First-principles data

KNbO3 in P4mm was studied in DFT-r2SCAN, where its cost of alternating chains (X) in r2SCAN equals 1.58 eV/Å², its cost of alternating along a chain (X) in r2SCAN equals 43.4 eV/Å² and its least force constant against tilts in r2SCAN equals 1.38 eV/Å² for each anion that moves.